Calculated properties

compound, symmetry, system, method, remark, result
"isolated Na atom on suspended defect-free single-layer 2H-WSe2, strained 6% biaxially in tension", -, -, RPBE on r2SCAN+rVV10 geometries, not checked against measurements, penetration barrier through the sheet from the landing site 3.22 eV
amorphous TiSi2O6, -, "one N2 molecule, at one cell's lowest site, centred 3.01 Å from the nearest atom of the undisturbed glass, closest contact N to O 2.95 Å", rev-vdW-DF2 on r2SCAN+rVV10 geometries, not checked against measurements; a learned potential made the glass, energy of solution from the gas phase (negative if energetically favourable) -0.23 eV
TaN, "P-6m2, #187", beryllium interstitial, RPBE on r2SCAN geometries, not checked against measurements, heat of solution of Be from bulk beryllium 3.12 eV
amorphous Al2O3 on the (001) surface of bixbyite In2O3, -, In atom (bonded to 5 O at 2.10 to 2.39 Å; 2.5 Å from the defect's centre; 1.1 Å into the bixbyite In2O3 from the interface) at an O vacancy (charge +2; 0.1 Å into the amorphous Al2O3 from the interface) in a stack, r2SCAN ΔSCF on HSE06 geometries, atoms' shifts narrowly missed their lab check; one small model of the interface; includes a wider rearrangement of the stack; a final state kept from drawing electrons into an empty level, core-level In 3d binding-energy shift (relative to the mean line inside the bixbyite In2O3 without the defect) 1.55 eV
SiC, F-43m, "V on Si's site at the C core of the 90° Shockley partial, Burgers vector 1/6⟨112⟩, line along ⟨110⟩, glide plane (111), core structure: glide set, with the double-period reconstruction, one defect per 12.3 Å of line", r²SCAN, -, "dNN(V), bulk, q = +1 1.92 Å; q_Löwdin(V), bulk, defect charge +1 1.18 e"
unmodified TiN (100) surface, -, "ordered monolayer of the carboxylic acid C8H8O2 (R-COOH → RCOO* + ½ H2, R = benzyl)", r2SCAN+rVV10 on rev-vdW-DF2 geometries, "not checked against measurements; a small difference, which magnifies errors", differential reaction energy per molecule from 3.20 to 3.74 molecules/nm² (negative = favorable) -2.5 eV; differential reaction energy per molecule from 3.74 to 4.48 molecules/nm² (negative = favorable) -3.1 eV
"loss of one H atom from adsorbed C2H6 to the surface, forming C2H5* and H*, on Al-terminated NiAl(100)", -, -, optB88-vdW//rev-vdW-DF2, the same calculation in rev-vdW-DF2 missed its lab check, "activation energy (Ea) relative to the adsorbed reactant state 0.93 eV; Ea,app (from the gas-phase reactant) 0.70 eV"
"ZrO2(-111) (monoclinic, hydroxylated, bridging OH at 4.5 nm⁻²)", -, "F atom (bonded to Xe) of intact adsorbed XeF2, surface coverage 0.75 nm⁻²", PBEsol ΔSCF on r2SCAN+rVV10 geometries, "not checked against measurements; at best metastable, as a reacted form is lower; less sure, as electrons probably drifted into a level that the hole pulls down", F 1s core-level shift (CLS) from the line of F bound to Xe in gas-phase XeF2 -1.63 eV
m-phase Hf0.25Zr0.75O2 (P21/c) with a titanium content of 3.12% of all cations, -, "σ = 0, single SQS configuration, Zr24Hf7TiO64", r²SCAN, -, "mean static k value at fixed strain 20.2; minimum principal value of the static relative permittivity tensor at fixed strain 16.4; intermediate principal value of the clamped static dielectric tensor 21.1; maximum principal static dielectric constant, strain-clamped 23.2"
CoAl, "Pm-3m, #221", "tensile axis ∥ [110], all other σij = 0", r²SCAN, "run without spin, though a magnetic state lies lower at the highest stress; past the first instability in r2SCAN", ε_trans along [001] at ε_axial = +12.5% -2.4 %; ε_trans along [001] at ε_axial = +15% -2.7 %; ε_trans along [001] at ε_axial = +17.5% -2.9 %; ε_trans along [001] at ε_axial = +20% -3.1 %; ε_trans along [001] at ε_axial = +22.5% -3.2 %; ε_trans along [001] at ε_axial = +25% -3.4 %
alpha-quartz SiO2, -, "silicon-site arsenic next to silicon-site aluminum, M_tot = 1 μ_B at q = -1, M_tot = 0 μ_B at q = -2", r²SCAN, one charge is never the lowest (negative U); the pair isn't bound at some charges, generalised configuration coordinate offset ΔQ between the -1 and -2 charge states 2.97 amu^½ Å; maximum atomic displacement between charge states -1 and -2 0.27 Å
Hf substituting for one Ta atom at a depth of 0.8 Å in Si-terminated TaSi2(10-12), -, -, rev-vdW-DF2, -, shortest Hf–Ta distance 3.24 Å
HfZrO4, "Pc, #7", "hafnium-site scandium next to oxygen-site fluorine, 0 charge state, polar o-phase, Hf and Zr ordered on alternate (001) planes, O site with O–Hf = 2.04–2.13 Å (×2) and O–Zr = 2.17 Å (×1)", r²SCAN, -, Bader charge of one O atom 2.2 Å from the defect center -1.32 e; Bader charge of one O atom 2.3 Å from the defect center -1.34 e; Bader charge of one O atom 2.4 Å from the defect center -1.31 e; Bader charge of one O atom 2.6 Å from the defect center -1.33 e; Bader charge of one O atom 2.8 Å from the defect center -1.34 e; Bader charge of one O atom 2.9 Å from the defect center -1.32 e
Mo diffusion along the Σ13 (31-40)[0001] symmetric tilt grain boundary in hcp Ru, -, -, RPBE, the same calculation in r2SCAN missed its lab check, "Q along [0001] (formation + migration) 2.79 eV; Q along [5-720] (formation + migration) 2.88 eV; activation energy in the easiest direction minus the bulk value -2.10 eV; ΔQ + E_seg for the direction of lowest activation energy, with ΔQ = Qgb − Q_bulk -2.44 eV"
SiH2I2(ads) → SiH2I(ads) + I(ads) on iPr-amd-precovered (1.3 nm⁻²) Co/Si-terminated CoSi(100), -, "1.56 nm² cell, iPr-amd: N,N'-diisopropylacetamidinate", RPBE//rev-vdW-DF2, not checked against measurements, reaction energy for separately adsorbed reactants and products -0.95 eV
non-crystalline Ga-Zn oxide of metal composition Ga:Zn = 2:1, -, "Zn atom (bonded to 4 O; 3.87 Å from the defect) at interstitial H (charge +1; as a hydroxyl; nearest metals Ga at 2.4 Å, Zn at 2.5 Å, Ga at 2.5 Å, Ga at 2.6 Å and Zn at 3.3 Å)", r²SCAN, such values missed their lab check; a learned potential made the glass, nuclear quadrupole coupling constant C_Q of ⁶⁷Zn 18.0 MHz; electric field gradient asymmetry parameter 0.38
"bare, unpassivated (101) surface of the anatase polymorph of TiO2", -, "F atom (in C4F6; bonded to C; F-C 1.34 Å; one of 3 alike) of reacted hexafluorobutadiene (rearranged), surface coverage 0.86 nm⁻²", HSE06 ΔSCF on r2SCAN+rVV10 geometries, not checked against measurements; other products may be lower, F 1s chemical shift referenced to F bonded to C in gas-phase C4F6 (F–C 1.31 Å) -1.28 eV
"B(OH)2-OSi(OH)3 + F⁻ reaction in water (B-O cleavage, borosilicate glass cluster model)", -, "2 additional explicit H₂O, etchant at 1 mol L⁻¹, associative reaction path", ωB97M-V/C-PCM//B3LYP-D4, this method missed its lab check, "Gibbs free energy of the reactant complex relative to the separated reactants at 25 °C -13.6 kJ mol⁻¹; relative Gibbs energy of TS1 (B-F formation, 25 °C, separated reactants taken as zero) 15.7 kJ mol⁻¹; ΔG(INT) vs. separated reactants (adduct, 25 °C) -19.7 kJ mol⁻¹; Gibbs free energy change ΔG on going from the separated reactants to the second TS (B–O scission) at 25 °C 57.8 kJ mol⁻¹; ΔG of the product complex vs. separated reactants (25 °C) -14.4 kJ mol⁻¹"
amorphous In-Ga-Zn-O (In:Ga:Zn = 10:1:1), -, "O atom (bonded to 2 In and 1 Ga; 2.73 Å from the defect) at an O vacancy with one H 2.3 Å away (charge -1; as H on metal; the missing O was bonded to 3 In; the metals nearest to the vacant site are In at 1.5 Å, In at 1.9 Å, In at 2.3 Å, In at 3.1 Å and In at 3.5 Å)", LAK on r2SCAN geometries, "such values missed their lab check; a learned potential made the glass; it may ionize in a larger cell; metals trap two of the electrons, and in HSE06 such forms are almost never as stable as charge +1", ¹⁷O quadrupole coupling constant (C_Q) 3.76 MHz
bare monoclinic HfO2(001), -, "ordered monolayer of the thiol C11H25NS (R-SH → RS* + H*, R = 11-aminoundecyl, H* on a surface anion), 3.79 molecules per nm², 1 per cell", rev-vdW-DF2, not checked against measurements; the surface may rebuild to a lower form, energy change per molecule on reaction of the gas with the uncoated surface (negative if energy is released) -2.49 eV; area-normalised energy of reaction between the uncoated substrate and the vapour (negative when exothermic) -9.5 eV/nm²
AlN, -, "nitrogen-site oxygen, M_tot = 1 μ_B at q = 0, M_tot = 0 μ_B at q = -1", HSE, one charge is never the lowest (negative U); such values missed their lab check, Franck–Condon relaxation energy in charge state 0 after a vertical transition from charge state -1 1.50 eV; Franck–Condon relaxation energy in charge state -1 after a vertical transition from charge state 0 1.30 eV
"ZnO:Co (16.7 cat%), layered hexagonal structure with the layers fixed flat", -, "σ = 0, single SQS configuration, Zn40Co8O48", r²SCAN, "not checked against measurements; a structure has almost no gap, so the k-mesh may be too coarse", ΔE vs. wurtzite (B4) 122.6 meV per formula unit
Al(dmap)(CH3)2 adsorbed on Al-terminated Ni2Al3(10-11), -, dmap: 1-dimethylamino-2-propoxide, detailed balance with unit sticking on optB88-vdW//rev-vdW-DF2, the same calculation in rev-vdW-DF2 missed its lab check on binding energies, log10(k_des/s⁻¹) at 200 °C 1.1; log10(k_des/s⁻¹) at 300 °C 4.1; log10(k_des/s⁻¹) at 400 °C 6.1
"rutile GeO2:Ti (P42/mnm) with Ti_Ge on 2.08% of Ge sites, 7.5×10²⁰ cm⁻³", -, "non-SOC calculation, ordered array of neutral impurities, host at its undoped r2SCAN lattice constants", LAK on r2SCAN geometries, the same calculation in HSE06 missed its lab check; other states lie between the host-like edges, "theoretical bandgap shift upon doping, measured between the host-like band edges 0.101 eV"
polar orthorhombic (Pca21) ZrO2 with Be on 3.12% of the cation sites and compensating vacancies on 1.56% of the O sites, -, "(001) film at 0% biaxial strain, one quasi-random Zr31BeO63 cell, uniform polarization reversal through the tetragonal structure", GGA-PBEsol, not checked against measurements, "transition-state energy for polarization switching, relative to the initial polar state 20.9 meV per formula unit; end-point energy difference of the switching path (final minus initial) at fixed dopant arrangement 3.5 meV per formula unit; switched charge density along c divided by two (Ps) 49.2 μC/cm²"
non-crystalline In-Zn oxide of metal composition In:Zn = 1:5, -, "O atom (bonded to 1 In and 3 Zn; 3.65 Å from the defect) at interstitial H (charge -1; as H on metal; nearest metals Zn at 1.7 Å, Zn at 1.7 Å, Zn at 2.9 Å, Zn at 3.1 Å and Zn at 3.2 Å)", r²SCAN, such values missed their lab check; a learned potential made the glass; usually not the lowest form at this charge, ¹⁷O quadrupole coupling constant (C_Q) -2.67 MHz; electric field gradient asymmetry parameter 0.07
single interstitial Cs atom in a-La2O3, -, Fermi level at the middle of the band gap, HSE06 on r2SCAN geometries, not checked against measurements; a learned potential made the glass; this method may prefer other sites, thermodynamically stable charge state 1 e
amorphous Ga2O3, -, "Ga atom (neighbours O at 1.85, 1.87, 1.88 and 1.88 Å; nearest metal Ga at 2.81 Å; 3.2 Å from the defect) at an O vacancy holding one H (charge 0; as H on metal; the missing O was bonded to 3 Ga; nearest metals Ga at 1.9 Å, Ga at 2.2 Å, Ga at 2.3 Å, Ga at 3.0 Å and Ga at 3.5 Å)", HSE06 on r2SCAN geometries, not checked against measurements; a learned potential made the glass; this method's Ga and In couplings were 30 to 70% too small in two measured radicals; the isotropic part lacks core polarization; this form is never the stable one in HSE06, A_iso(⁶⁹Ga) 23.5 MHz; principal ⁶⁹Ga hyperfine coupling constant of smallest magnitude 20.3 MHz; ⁶⁹Ga hyperfine principal value (intermediate in magnitude) 20.8 MHz; largest-magnitude principal value of the ⁶⁹Ga hyperfine tensor 29.3 MHz
GaN, -, "nitrogen-site phosphorus next to gallium-site lithium, charge -1, spin 1/2, about C3v symmetry, nucleus: Ga with 3 N at 1.93 to 1.95 Å and 1 P at 2.24 Å, 2.24 Å from the atom with the most spin, mean of 3 alike", DD-PBE0 on HSE06 geometries, -, ⁶⁹Ga quadrupole coupling constant -6.95 MHz; integrated spin magnetization in the atom's Voronoi volume 0.017 electrons
bare Ge(100) in the p(2×2) buckled-dimer reconstruction, -, "Si atom (in C4H13N2Si; bonded to H and 2 N, and to Ge of the surface) of the adsorbed product of the step SiH(NMe2)3 → SiH(NMe2)2* + NMe2*, surface coverage 0.78 nm⁻²", HSE06 ΔSCF on r2SCAN+rVV10 geometries, not checked against measurements; the product may have lower forms, shift in Si 2p3/2 binding energy relative to Si bonded to H and 3 N in SiH(NMe2)3 gas -0.34 eV
gaseous Ti(CH3N(CH3)NH)(N(CH3)2)3, -, -, ωB97X-D3(BJ), -, μ 2.02 D
polar orthorhombic (Pca21) HfO2 with Ca on 3.12% of the cation sites and Ta on 6.25% of the cation sites, -, "stress-free, one quasi-random Hf29Ta2CaO64 cell, single domain, axis 1 the long one and 3 along the polarization as counted from fluorite", GGA-PBEsol, not checked against measurements, "piezoelectric modulus d33 -1.9 pm/V; piezoelectric modulus d31 -2.9 pm/V; piezoelectric modulus d32 -1.8 pm/V; piezoelectric modulus d15 -2.4 pm/V; piezoelectric modulus d24 7.9 pm/V; effective thin-film piezoelectric constant d33,f, clamped in plane, along c -3.43 pm/V"